Computed values

Crystal  Symmetry  System  Method  Remark  Formation energy E$_{f}$ [eV]
ordered Zr$_{0.2}$Ti$_{0.8}$S$_{2}$  #164  neutral zirconium interstitial, pure-element reservoirs, 45-atom supercell  r2SCAN+D3(BJ)  doubtful: the cell, or its vacuum, may be too small for this result  -3.20
MnPd$_{2}$O$_{6}$  #162  neutral palladium-site vacancy, pure-element reservoirs, 27-atom supercell  r²SCAN  doubtful: it includes the strain energy of another functional's geometry  5.08
Ca$_{3}$Sc$_{2}$HfAs$_{6}$  #12  neutral scandium-site vacancy, pure-element reservoirs, 36-atom supercell  r²SCAN  -  4.96
Sr$_{2}$Pd$_{5}$P$_{2}$  #123  neutral strontium-site vacancy (16-fold site), pure-element reservoirs, 36-atom supercell  rev-vdW-DF2  doubtful: it includes the strain energy of another functional's geometry  3.55
Au$_{4}$GeP$_{10}$  #160  neutral phosphorus-on-gold antisite defect (4-fold site), pure-element reservoirs, 30-atom supercell  LAK  doubtful: it includes the strain energy of another functional's geometry  3.65
ordered In$_{0.625}$Al$_{0.375}$P$_{0.125}$Sb$_{0.875}$  #6  neutral indium-site vacancy (site 4 of 5), pure-element reservoirs, 32-atom supercell  r2SCAN+SOC  doubtful: it includes the strain energy of another functional's geometry  2.86
Nb2PtGa3  P63/mmc  neutral Nb vacancy, 36-atom cell, from the pure elements  r2SCAN+rVV10  -  2.99
stannite Cu$_{2}$MnGeSe$_{4}$  -  neutral oxygen interstitial, pure-element reservoirs, 32-atom supercell  PBEsol  -  -0.22
In$_{3}$As$_{2}$Sb  #186  neutral arsenic-on-antimony antisite defect, pure-element reservoirs, 36-atom supercell  PBEsol  -  -0.37
Ca$_{3}$Au$_{2}$Ga$_{7}$  #12  neutral hydrogen interstitial, pure-element reservoirs, 36-atom supercell  r2SCAN+rVV10  doubtful: it includes the strain energy of another functional's geometry  0.33
FeCoNiAl  #216  neutral cobalt-site vacancy, pure-element reservoirs, 32-atom supercell  rMS-RPBEl  doubtful: it includes the strain energy of another functional's geometry  1.13
TiTaFeCo  #216  neutral tantalum-on-iron antisite defect, pure-element reservoirs, 32-atom supercell  r²SCAN  -  1.27
PrCu2Ge2  No. 139  neutral vacancy on the Pr sublattice (V_Pr), 25-atom supercell, referenced to the pure elements  r²SCAN  doubtful: it includes the strain energy of another functional's geometry  4.63
KNiRhCl$_{6}$  #149  neutral krypton interstitial, pure-element reservoirs, 27-atom supercell  TM  doubtful: it includes the strain energy of another functional's geometry  0.96
YAlSi$_{2}$  #164  neutral silicon-site vacancy (4-fold site), pure-element reservoirs, 32-atom supercell  WC  doubtful: it includes the strain energy of another functional's geometry  1.44
SrCa$_{2}$YSe$_{4}$  #10  neutral calcium-on-selenium antisite defect (next to 3 Ca, 2 Sr and 1 Y), pure-element reservoirs, 32-atom supercell  r2SCAN+D3(BJ)  -  8.22
Co8Ge5Si3  R3  neutral Co-on-Ge antisite (site 3 of 3), 32-atom cell, from the pure elements  PBEsol  -  1.27
La$_{2}$Cu$_{4}$Zn$_{3}$Ga  #115  neutral zinc-site vacancy (4-fold site), pure-element reservoirs, 30-atom supercell  HSE06  doubtful: it includes the strain energy of another functional's geometry  0.90
Cs2PbCl2At2  I4/mmm  neutral Cl-on-At antisite, 35-atom cell, from the pure elements  PET-MAD-S 1.6 (machine-learned potential)  -  -0.92
HfTiSnS6  No. 156  neutral Sn-on-Ti antisite defect (Sn_Ti), 36-atom supercell, referenced to the pure elements  PET-OMat-S+D3(BJ) (machine-learned potential)  -  2.79
ordered GeS$_{0.25}$Se$_{0.75}$  #7  neutral selenium-on-sulfur antisite defect, pure-element reservoirs, 32-atom supercell  rVV10  -  0.32
SrMg$_{2}$Ti$_{2}$O$_{7}$  #44  neutral strontium interstitial, pure-element reservoirs, 24-atom supercell  r²SCAN  doubtful  4.18
Ga$_{3}$Al$_{3}$NAs$_{5}$  #6  neutral aluminum-on-arsenic antisite defect (site 1 of 5), pure-element reservoirs, 24-atom supercell  r2SCAN+SOC  doubtful: it includes the strain energy of another functional's geometry  3.42
Mg$_{3}$Zn$_{8}$Al  #8  neutral aluminum-on-zinc antisite defect (site 2 of 4), pure-element reservoirs, 36-atom supercell  r2SCAN+D3(BJ)  -  0.32